[GGA-PBEsol] 4H-SiC [P6_3mc], Y-for-C substitution (YC), 4H, C k site, +3 charge state, off-center Y, resembling a vacancy–interstitial pair (remark: from a small supercell, whose images affect the defect strongly): closest Y···Si contact distance among Si atoms adjacent to Y or to its site before relaxation = 2.36 Å, d(Y–Si) for the 2nd closest Si neighboring Y or its starting site = 2.39 Å, Y–C distance for the 2 nearest C atoms among the neighbors of Y and of its initial site = 2.42 Å, interatomic distance between Y and the 3rd through 4th nearest of the silicon atoms neighboring it or its unrelaxed position = 2.74 Å